Simulation summary

DFT-HSE06 run on magnesium aluminium oxide spinel [Fd-3m], Zr_Al (remark: this method missed its lab check on levels) finished: ZPL energy for hole capture by the 0 charge state = 5.73 eV, Franck-Condon shift dFC for capture of a hole by a center of charge 0 = 1.23 eV, mean energy of the phonons coupled to hole capture by a centre of charge 0 = 79 meV, Huang–Rhys factor (lower bound) for hole capture in the 0 charge state = 15.6, classical hole capture barrier (q = 0) = 4.11 eV, emission peak energy for radiative hole capture in charge state 0 = 4.50 eV
r²SCAN with HSE06 band edges run on ScAl7N8 [Cm], Pb_Sc, alloy with ordered site occupancies (remark: a charge may not be stable; this method missed its lab check on levels) finished: ZPL energy for hole capture by the 0 charge state = 3.70 eV, Franck-Condon shift dFC for capture of a hole by a center of charge 0 = 0.76 eV, mean energy of the phonons coupled to hole capture by a centre of charge 0 = 75 meV, Huang–Rhys factor (lower bound) for hole capture in the 0 charge state = 10.2, classical hole capture barrier (q = 0) = 2.83 eV, spectral width of the emission at room temperature (h⁺ capture, initial q = 0) = 0.59 eV
DD-RSH-CAM run on zircon-type ZrSiO4, N_i (remark: a lower state may be missing; this method missed its lab check on levels) finished: ZPL energy for hole capture by the -1 charge state = 4.13 eV, Franck-Condon shift dFC for capture of a hole by a center of charge -1 = 1.95 eV, mean energy of the phonons coupled to hole capture by a centre of charge -1 = 68 meV, Huang–Rhys factor (lower bound) for hole capture in the -1 charge state = 28.9, classical hole capture barrier (q = -1) = 0.61 eV, emission peak energy for radiative hole capture in charge state -1 = 2.17 eV
DD-RSH-CAM run on MgZn7Se8 [F-43m], C_Se, ordered alloy, 16e Wyckoff site, mixed Zn3Mg1 coordination shell, average bond length 2.47 Å finished: zero-phonon energy for electron capture at a centre of charge 0 = 2.16 eV, reorganisation energy λ for electron capture by a centre of charge 0 = 0.59 eV, mean phonon energy of the q → q − 1 electron-capture transition with q = 0 = 33 meV, lower-bound estimate of the Huang–Rhys parameter S for electron trapping in charge state 0 = 18.1, classical barrier for nonradiative electron capture in the 0 charge state = 1.04 eV, emission peak energy for radiative electron capture in charge state 0 = 1.57 eV
r²SCAN with HSE06 band edges run on Ga3AlP4 [P-43m], interstitial Pt, an ordered alloy (remark: a lower state may be missing) finished: zero-phonon energy for electron capture at a centre of charge +1 = 1.74 eV, reorganisation energy λ for electron capture by a centre of charge +1 = 0.23 eV, mean phonon energy of the q → q − 1 electron-capture transition with q = +1 = 29 meV, lower-bound estimate of the Huang–Rhys parameter S for electron trapping in charge state +1 = 8.1, classical barrier for nonradiative electron capture in the +1 charge state = 2.48 eV, 300 K emission peak width (FWHM) for capture of a CBM electron by the +1 charge state = 0.27 eV
r²SCAN with HSE06 band edges run on zinc blende ZnS, Si_S (remark: may be too deep) finished: zero-phonon energy for electron capture at a centre of charge +1 = 2.34 eV, reorganisation energy λ for electron capture by a centre of charge +1 = 0.47 eV, mean phonon energy of the q → q − 1 electron-capture transition with q = +1 = 28 meV, lower-bound estimate of the Huang–Rhys parameter S for electron trapping in charge state +1 = 17.1, classical barrier for nonradiative electron capture in the +1 charge state = 1.84 eV, 300 K emission peak width (FWHM) for capture of a CBM electron by the +1 charge state = 0.39 eV
r²SCAN+rVV10 with HSE06 band edges run on Ge4SeS3 [P-1], C on S's site, an ordered alloy, on the 2i site with 3 Ge neighbours at a mean 2.43 Å finished: zero-phonon energy for electron capture at a centre of charge -1 = 1.16 eV, reorganisation energy λ for electron capture by a centre of charge -1 = 0.23 eV, mean phonon energy of the q → q − 1 electron-capture transition with q = -1 = 27 meV, lower-bound estimate of the Huang–Rhys parameter S for electron trapping in charge state -1 = 8.6, classical barrier for nonradiative electron capture in the -1 charge state = 0.92 eV, 300 K emission peak width (FWHM) for capture of a CBM electron by the -1 charge state = 0.27 eV
DFT-HSE06 run on cubic boron monophosphide, Au_B finished: ZPL energy for hole capture by the -1 charge state = 1.15 eV